B1 PbSe, biaxially strained by +0.5% in the (110) plane by r²SCAN+rVV10 (remark: without LO-TO splitting) => maximum zone-center phonon frequency (no LO-TO splitting) 45 cm⁻¹; vs lab value: unstrained PbSe (Fm-3m): zone-centre TO phonon 44 cm⁻¹ (300 K)